compound, symmetry, case, functional, remark, result
GaN, P63mc, "recoiling N atom, wurtzite structure, bonded to 4 Ga, 192-atom cell at 0 K, kicked along [0.45 -1 0.55 0.56], 32° from pointing at a bonded neighbour, on a line that passes 1.0 Å from the Ga atom 1.6 Å ahead, one trajectory after a recoil of 15.7 eV", r2SCAN molecular dynamics, -, time of maximum E_pot 90.7 fs; distance between the recoiling atom and its original site at the time of maximum PE 1.98 angstrom; Ga–Ga distance of closest approach in the simulation cell 2.48 angstrom; minimum Ga–N distance reached in the cell 1.39 angstrom; N–N distance of closest approach in the simulation cell 1.30 angstrom
low quartz (silica), -, "C–Sn complex (C_O–Sn_Si), energetically preferred configuration in each charge state", DD-r2SCAN, the spin is unsure; not checked against measurements, "Ω_rel at q = 0 23.3 Å^3; slope of the defect formation energy versus biaxial strain in the (001) plane (tensile positive) for charge state 0 -88 meV/%; strain derivative of the defect formation energy for uniaxial stress along [100] (tensile strain positive), charge state 0, minimum over defect orientations -85 meV/%; dE_f/dε for uniaxial stress ∥ [100] (ε > 0 in tension, q = 0, max. over orientations) -1 meV/%"
CH3C(CH)NH2(ads) → CH2C(CH)NH2(ads) + H(ads) on Al/Cu-terminated θ-CuAl2(101), -, -, harmonic transition-state theory on optB88-vdW//rev-vdW-DF2, the same calculation in rev-vdW-DF2 missed its lab check on barriers, lg(k_fwd/s⁻¹) at 200 °C 1.8; lg(k_fwd/s⁻¹) at 300 °C 3.6; lg(k_fwd/s⁻¹) at 400 °C 4.9
reaction ScCp3(g) + 5/4 SiH3Cl(g) → ScSi(s) + 3 CpH(g) + 1/4 SiHCl3(g) + 1/2 HCl(g), -, -, rev-vdW-DF2, "this method missed its lab check, putting depositions too far uphill", "electronic energy change of the reaction, ΔE 1.71 eV; ΔG at 200 °C with each gas at 1 bar 0.66 eV; ΔG at 300 °C with each gas at 1 bar 0.42 eV; ΔG at 400 °C with each gas at 1 bar 0.20 eV"
the aqueous equilibrium [Cd(C2H3O2)(H2O)5]⁺ + C2H3O2⁻ ⇌ [Cd(C2H3O2)2(H2O)3] + 2 H2O, -, "ligand, in any protonation state: acetate", ωB97M-V/SMD//B3LYP-D4 with 12 explicit outer waters, this method missed its lab check; the method's mean absolute error on like measurements is 2.5 log units, log10 of the stability constant at 25 °C 3.8; Δ_rG° at 25 °C -21.9 kJ/mol
interstitial H near the interface of orthorhombic Hf0.5Zr0.5O2(100) on amorphous SiO2, -, "2.3 Å into the orthorhombic Hf0.5Zr0.5O2 from interface 1, bonded to 1 O at charge +1, bonded to 1 Si at charge -1", r²SCAN, "one site in one model; the H stays a proton, with its electrons on the stack's own atoms; its depth differs with its charge; the same calculation in HSE06 missed its lab check", effective correlation energy U for defect charge q = 0 -3.65 eV
a single W adatom on W(110) with Ir in a quarter of its top layer, -, -, r2SCAN+rVV10, the added element's arrangement is assumed, "minimum adatom–W distance at the TS of the lowest-barrier hop 2.35 angstrom; transition-state height above the clean surface's topmost atom, for the lowest-barrier hop 1.83 angstrom; QTAIM (Bader) charge at the saddle point of the lowest-barrier hop -0.05 e; absolute Hirshfeld spin moment of the adatom at the saddle point of the easiest hop 0.00 μ_B"
unsupported 6-cation-layer HfO2 (010) slab cleaved from the centrosymmetric orthorhombic Pbcn phase, -, "indexed with a = 4.9 Å, b = 5.7 Å, c = 5.2 Å, coverage of 2 H2O per 25 Å² on each surface", r2SCAN+rVV10, not checked against measurements; it may have no barrier to the lower form; sensitive to the arrangement of H; only metastable, average bond length of 2-fold coordinated O at the surface with the lower vacuum level 2.00 angstrom; mean Bader (AIM) charge per O atom bonded to 2 cations at the face whose vacuum level lies lower -1.29 e; average bond length of 3-fold coordinated O at the surface with the lower vacuum level 2.10 angstrom; mean Bader (AIM) charge per O atom bonded to 3 cations at the face whose vacuum level lies lower -1.34 e; average bond length d of OH with 1 cation neighbor on the lower-vacuum-level side 2.07 angstrom; mean q_Bader of OH bound to 1 cation (face with lower E_vac) -0.68 e
reaction Al(N(CH3)2)3* → Al(N(CH3)2)2* + N(CH3)2* on Al/Ni-terminated NiAl(110) precovered with 2.4 dmap per nm², -, "1.64 nm² cell, dmap: 1-dimethylamino-2-propoxide", rev-vdW-DF2, "this method missed its lab check on clean surfaces' barriers; the surface itself rearranges; the layer rearranges into a higher form than its reference, and a lower one may exist; the layer has a lower arrangement that the search missed", reaction barrier measured from the adsorbed reactant 0.81 eV
N on Si's site with added H near the interface of HfO2 on Si(001), -, "2.1 Å into the Si from interface 1, the upper (001) face of Si against HfO2", r²SCAN, one site in one model; its depth differs with its charge; includes a wider rearrangement of the stack; not checked against measurements, "binding energy referenced to a single H atom in vacuum (p-type limit with E_F at the Si VBM, positive for exothermic binding) 3.02 eV"
"thermal ALD of MoSi2 on Si-terminated hexagonal MoSi2(10-11) from MoBr4, then Si2H6", -, "doses: 10 Pa for 2 s then 100 Pa for 10 s, with 5 s purges", a mean-field microkinetic model on optB88-vdW//rev-vdW-DF2 (worse than guessing on published processes), "this model missed its lab check; growth from the precursor alone may be false; some by-products' volatility is assumed; saturation is unsure, as dense layers rebuild the surface; self-limited growth, off the film's composition; the amount may depend on the film's assumed reach; the cycles swing, perhaps falsely, and their mean is taken", net Mo loading per cycle at T = 100 °C 3.0 atoms/nm²; net Si loading per cycle at T = 100 °C 2.9 atoms/nm²
rhombohedral perovskite lanthanum aluminate, -, "Mn substitutional on Al (Mn_Al), N↑ − N↓ equivalent to 3 μB at q = +1 and 4 μB at q = 0", HSE, "such barriers missed their lab check, and real ones can be far lower", "Marcus barrier for electron capture in charge state +1 0.43 eV; classical barrier for hole capture at charge state 0 (configuration-coordinate diagram) 0.35 eV; ΔE_b for h⁺ capture (Marcus), initial charge state 0 0.24 eV"